Crystal, Space group, Case, Theory, Remark, Surface energy γ [J/m²]
monoclinic AgAuK2S2 (010), "C2/m, no. 12", film 9.5 angstroms in thickness, HISS, doubtful: it includes the strain energy of another functional's geometry, 0.2